Computed values

cadmium dolomite (MgCdC2O6), -4.5% uniaxial strain parallel to [11-20] / DFT (r2SCAN) / c: 15.84 Å / crystal density: 4.189 g/cm³ / mean nearest-neighbor separation: 1.461 Å / shortest Mg nearest-neighbour distance: 2.028 Å / maximum distance from Mg to its first-shell neighbors: 2.092 Å / mean transverse normal strain: 1.684 % [lab value: unstrained MgCdC2O6 (dolomite type, R-3): a = 4.777, c = 15.641 Å]